[r2SCAN with HSE06 band edges] Cu2O (space group Pn-3m), Ru on Cu's site, with the pure elements as reservoirs (remark: not checked against measurements): defect formation energy at mid-gap = 1.90 eV, preferred defect charge q with the electron chemical potential at mid-gap = 0.00 e